r2SCAN+rVV10 predicts that D019 WCo3 (ε_biax = -1.5% in the (10-10) plane) has a D(E) averaged from about 0.2 eV below to about 0.2 eV above EF of 0.565 states/eV per atom, a spin polarisation in the vicinity of the Fermi level of 16.10 % and a max. atomic spin moment ms of 0.772 μB.
PET-OMAD-S (machine-learned potential) gives trigonal La3In2Ga in P-3m1, No. 164 a heat of formation of -0.5 eV per atom.
optB88-vdW gives rhombohedral CaCu2Si in R-3m, No. 166 a volume of 18 Å³/atom.
WC predicts that monoclinic Ba2MgCdZn2Se6 in C2/m, No. 12 (remark: doubtful) has an average electron effective mass of 0.40 m_e.
DFT (r2SCAN) predicts that rhombohedral MgLaAg2 in R-3m, No. 166 has a D(E) averaged from about 0.2 eV below to about 0.2 eV above EF of 0.771 states/eV per atom and an average electron speed at the Fermi level of 4.666 10⁵ m/s.
DFT-PBEsol gives IrSb in P63/mmc a θD from elastic constants of 275.1 K.
DFT (r2SCAN) predicts that monoclinic Os2Se5 in C2/m, No. 12 has a volume of 24 Å³/atom.
PET-MAD-S 1.6 (machine-learned potential) gives rhombohedral Ta2GaC in R-3m, No. 166 a lowest Γ-point phonon frequency excluding acoustic modes (imaginary reported as negative) of 96.99 cm-1.
DFT (r2SCAN) predicts that Sr2PdPtGe6 in Amm2 has a polycrystalline longitudinal sound velocity of 4.223 km/s, a transverse acoustic velocity vT in polycrystalline form of 2.193 km/s and a θD from elastic constants of 266.3 K.
DFT-PBEsol gives L12 Pt3Ag in Pm-3m an average electron speed at the Fermi level of 4.334 10⁵ m/s.
hybrid DFT (HSE06) gives Zr2VGa3 in R-3m a lowest Γ-point phonon frequency excluding acoustic modes (imaginary reported as negative) of 94.64 cm-1.
DFT (r2SCAN) gives monoclinic SnSi3 in P2/m, No. 10 a K0 of 76 GPa.
HSEsol gives rhombohedral Cu2MoBr6 in R-3, No. 148 (ε_biax = +1.2% in the (0001) plane) a total magnetic moment per atom of 0.2 Bohr magnetons per atom.
PET-OMAD-S (machine-learned potential) gives rhombohedral KNa2Au3SbP in R3m, No. 160 a lowest Γ-point phonon frequency excluding acoustic modes (imaginary reported as negative) of 44.12 cm-1.
optB88-vdW predicts that LiCdPSe4 in I-4 (remark: without LO-TO splitting) has an ω_max(Γ) of 394 cm-1.
DFT (r2SCAN) gives tetragonal LaBiO2Br2 in P4mm, No. 99 (at the lattice parameters of LaBiO2Cl2) an average nearest-neighbor distance of 2.605 Å and an average first-shell bond length around the Br site of 3.315 Å.
DFT (r2SCAN) gives YSi2 in P6/mmm (+3.6% uniaxial strain along [1-100], other dimensions held) an average nearest-neighbor distance of 2.629 Å, a minimum first-shell distance around Y of 3.094 Å and a longest Y–neighbour distance in the first coordination sphere of 3.164 Å.
HSE06+D3(BJ) gives trigonal PtSeTe in P-3m1, No. 164 a volume of 21 Å³/atom.
optB88-vdW gives ScSe in P-6m2 a calculated band gap Eg of 0.0 eV.
DFT-PBEsol gives rhombohedral MgAl2HfO6 in R3, No. 146 an elastic stiffness c33 of 272.4 GPa, an elastic stiffness c44 of 99.00 GPa, a ν_VRH of 0.268, a polycrystalline longitudinal sound velocity of 7.327 km/s, a transverse acoustic velocity vT in polycrystalline form of 4.124 km/s and a θD from elastic constants of 640.0 K.
DFT (LDA) predicts that AuBiOTe in Cmme (remark: doubtful: it includes the strain energy of another functional's geometry) has a heat of formation of -0.6 eV per atom.
DFT-PBEsol gives Sr2AuCu in Amm2 (remark: without LO-TO splitting) an ω_max(Γ) of 142 cm-1.
DFT-PBEsol predicts that MgHg3O4 in Cmmm (remark: without LO-TO splitting) has an ω_max(Γ) of 408 cm-1.
DFT (LDA) predicts that hexagonal Ta4C2PS in P-6m2, No. 187 (remark: doubtful: it includes the strain energy of another functional's geometry) has a heat of formation of -0.9 eV per atom.
DFT-PBEsol gives tetragonal LiY2AuO2Te2 in P-4m2, No. 115 (+2.4% uniaxial deformation along [100], cell otherwise fixed) a lowest Γ-point phonon frequency excluding acoustic modes (imaginary reported as negative) of 33.57 cm-1.
r2SCAN+D3(BJ) predicts that rhombohedral BaClBr in R-3m, No. 166 has a calculated minimum direct band gap of 5.540 eV.
PET-OMat-S (machine-learned potential) predicts that orthorhombic NbVRh4Sn2 in Cmmm, No. 65 (remark: not the ground state) has a G_VRH of 71.88 GPa, an E_Hill of 191.0 GPa, a highest Γ-point phonon frequency of the simulation cell of 247.6 cm-1, a mixing enthalpy with respect to I4/mmm VRh2Sn and I4/mmm NbRh2Sn of 1.119 meV atom⁻¹, a ν_VRH of 0.328 and a polycrystalline longitudinal sound velocity of 5.230 km/s.
SCAN predicts that tetragonal NbV2Au3 in P4/mmm, No. 123 (at the lattice parameters of NbV2Rh3) has a calculated band gap Eg of 0.0 eV.
HSE12s gives orthorhombic PtZn3 in Pmm2, No. 25 a lowest Γ-point phonon frequency excluding acoustic modes (imaginary reported as negative) of 85.03 cm-1.
hybrid DFT (HSE06) predicts that rhombohedral CaReF6 in R-3, No. 148 (ε_biax = -1% in the (11-20) plane) has a volume of 18 Å³/atom.
SevenNet-l3i5+D3(BJ) (machine-learned potential) predicts that tetragonal LiNaCl2 in I-42d, No. 122 has a heat of formation of -1.9 eV per atom.
DFT-PBEsol gives tetragonal Ag2HgPbTe4 in I-42m, No. 121 a D(E) averaged from about 0.2 eV below to about 0.2 eV above EF of 0.288 states/eV per atom.